Calculated properties

Within r²SCAN with semicore states, an O atom (bonded to 1 In, 2 Ga and 1 Zn at 1.90 to 2.36 Å) in amorphous InGaZnO4 (cooled at 3 K/ps) (defect-free, quenched sample 5) (remark: such values missed their lab check; a learned potential made the glass) is found to have a ¹⁷O quadrupole coupling constant (C_Q) of 4.79 MHz.